Computed values

Within MACE-MPA-0 (machine-learned potential), tetragonal NiMo in P4/mmm, #123 (remark: without LO-TO splitting) is found to have a maximum zone-center phonon frequency (no LO-TO splitting) of 239 cm⁻¹.

Within PBE, tetragonal Cu3Cl2Br in I4/mmm, #139 (remark: without LO-TO splitting) is found to have a maximum zone-center phonon frequency (no LO-TO splitting) of 187 cm⁻¹.